formula	space group	case	method	remark	result
C15 NbCo2	Fd-3m	Ga substituting for Co, 1 in 16	HSE06 hybrid DFT	-	density of states within about 0.4 eV of the Fermi energy 0.770 states/eV per atom
intermetallic Tm2Au2In (100)	P4/mbm	3.9 Å film	DFT (PBEsol)	-	average nearest-neighbor distance 2.898 angstrom; slab thickness d between the centres of the outermost atoms 2.264 angstrom; shortest interatomic distance 2.891 angstrom
intermetallic FeCo5Pd2 (11-20)	P3m1	6.4 Å film	HSE12	doubtful: the cells may be in different spin or electronic states, so their differences needn't come from the stated change	net magnetic moment μ 1.72 μ_B/atom
CdZn4Te5	Cm	-	sX-LDA	-	calculated minimum vertical band gap 1.707 eV
TaMn4Ru	F-43m	neutral Ta-on-Ru antisite, 24-atom cell	MN15-L	doubtful: the average over energy may be far from the value at the Fermi level itself, and can even change the other way	density of states within about 0.4 eV of the Fermi energy 1.037 states/eV per atom
Mg2HgZnS4 (magnesium mercury zinc sulfide)	P3m1	(11-20) face, 6.0 Å film	DFT (PBEsol)	-	surface energy γ 0.48 J m-2
O4PdS	C2/c	vanadium on the S site, 1 in 8	DFT (PBEsol)	-	cell length a 7.477 angstrom; cell length b 6.249 angstrom; c lattice constant 7.662 angstrom; average distance from the impurity site to the 4 nearest atoms 1.718 angstrom; volume change per atom 1.554 %
InGa3As4 (indium gallium arsenide)	P3m1	-	BEEF-vdW	-	calculated HOMO-LUMO gap 0.000 eV
NbS	P-3m1	-	WC	-	density of states within about 0.4 eV of the Fermi energy 0.627 states/eV per atom
Cu5Ge (copper germanide)	C2/m	neutral Cu vacancy (V_Cu) (site 1 of 3), 36-atom cell, Cu-rich	r2SCAN meta-GGA	-	formation energy 0.85 eV
Ca3Pd2Au	P4/mmm	-	PET-MAD-S 1.6 (machine-learned potential)	-	V/N 22.2 Å³ per atom
intermetallic MnNiSn (11-20)	P63/mmc	8.6 Å film	r2SCAN+rVV10	-	work function φ 4.66 eV
intermetallic Y4Zn3Al	R-3m	-	r2SCAN meta-GGA	-	formation energy per atom -0.42 eV atom⁻¹
intermetallic Mg6ZnGa	C2/m	neutral B interstitial (B_i), 32-atom cell	HSE06 hybrid DFT	-	density of states within about 0.4 eV of the Fermi energy 0.321 states/eV per atom
HfTi4C5 (hafnium titanium carbide)	I4/m	neutral C vacancy (V_C) (next to 1 Hf and 5 Ti), 40-atom cell	r2SCAN meta-GGA	-	mean radial shift ⟨Δr⟩ of the defect's first neighbours (negative if inward) 0.102 angstrom; displacement d_max of the most displaced host atom 0.125 angstrom
AsSnTe3	-	Pb on the As site (Pb_As) in a sheet, 1 in 7	DFT-LDA	doubtful: the cells may differ in a second way, such as a distortion that only some of them made, so their differences needn't come from the stated change	density of states within about 0.4 eV of the Fermi energy 0.443 states/eV per atom